Calculated properties

Task: estimate the HSE result for Ca2Rh3P (space group R-3m, #166).
Answer: density of states N(E) averaged over approximately EF ± 0.2 eV 0.337 states/eV per atom

Task: estimate the r²SCAN result for Zr2Ti2C3 (space group C2/m, #12).
Answer: ΔHf -0.98 eV per atom

Q: What does r²SCAN give for Ti4PbSiN2 (space group P2/m)?
A: The mean atomic volume is 13.9 Å³/atom.

Q: What does GGA-PBEsol give for Tl2CuAuI6 (space group I4/mmm, #139)?
A: The frequency of the lowest Γ-point optical mode (negative values denote imaginary frequencies) is -33.61 cm⁻¹.

Q: What does r²SCAN+rVV10 give for PtNi3O6 (space group R3) (remark: not the ground state; doubtful: the gap is so narrow that the bands may be inverted)?
A: The harmonic average of the effective mass of holes over crystal directions is 0.865 m_0.

Q: What does rev-vdW-DF2 give for Al5PtNi2 (space group I4/mmm, #139)?
A: The ΔHf is -0.57 eV per atom.

Task: estimate the HLE17 result for MoMn3 (space group Cmcm) (remark: doubtful).
Answer: magnetization M 1.93 μB/atom

Q: What does MACE-MPA-0 (machine-learned potential) give for ScPt5P (space group P4/mmm)?
A: The ΔHf is -0.84 eV per atom.

Q: What does SevenNet-l3i5 (machine-learned potential) give for Sr2RuPbO6 (space group P4/mmm, #123)?
A: The K0 is 122 GPa.

Task: estimate the GGA-PBEsol result for Pt3Cu4 (space group R3m, #160) (+1.5% biaxial strain in the (10-10) plane).
Answer: density of states N(E) averaged over approximately EF ± 0.2 eV 0.509 states/eV per atom, energy relative to the unstrained structure 6.228 meV atom⁻¹ and average in-plane stress (tensile positive) 5.055 GPa

Q: What does HSE06+D3(BJ) give for C14H14N4O4 (space group P-1, #2)?
A: The calculated bandgap energy is 3.15 eV.

Task: estimate the LDA result for AgCu2Al (space group P4/mmm, #123).
Answer: mean atomic volume 13.0 Å³/atom